We ran optB88-vdW on GeSSe (Pmm2) (remark: doubtful: it relaxed to a cell whose proportions differ from the given one's by over 8%; without LO-TO splitting) and found that its ω_max(Γ) is 378 cm^-1.
We ran SevenNet-0 (machine-learned potential) on La2ZnPtO6 (R-3) (remark: without LO-TO splitting) and found that its ω_max(Γ) is 621 cm^-1.
We ran PBEsol on tetragonal Cu2Ti3 (I4/mmm) (remark: without LO-TO splitting) and found that its ω_max(Γ) is 299 cm^-1.
We ran PBEsol on rhombohedral AlPt2Y (R-3m) (remark: without LO-TO splitting) and found that its ω_max(Γ) is 321 cm^-1.
When trigonal BaCo2F6 (P-31m) is calculated with PBEsol (remark: without LO-TO splitting), the ω_max(Γ) is 445 cm^-1.
We ran MACE-MPA-0 (machine-learned potential) on Ti2NbPd8 (C2/m) (remark: without LO-TO splitting) and found that its ω_max(Γ) is 218 cm^-1.
When tetragonal RhTa5 (P4/mmm) is calculated with PET-OMAD-S (machine-learned potential) (remark: without LO-TO splitting), the ω_max(Γ) is 180 cm^-1.
When tetragonal Cs2Se4TlV (I-42m) is calculated with PET-OMAD-S+D3(BJ) (machine-learned potential) (remark: without LO-TO splitting), the ω_max(Γ) is 384 cm^-1.
We ran PBEsol on Zr3RhGa5 (P-62m) (remark: without LO-TO splitting) and found that its ω_max(Γ) is 242 cm^-1.
When orthorhombic In3Se2 (Fdd2) is calculated with PET-MAD-S 1.6 (machine-learned potential) (remark: without LO-TO splitting), the ω_max(Γ) is 161 cm^-1.
We ran PBEsol on hexagonal BGaMo2 (P6_3/mmc) (remark: without LO-TO splitting) and found that its ω_max(Γ) is 682 cm^-1.
We ran PBEsol on tetragonal AgIn4 (I4/m) (remark: without LO-TO splitting) and found that its ω_max(Γ) is 120 cm^-1.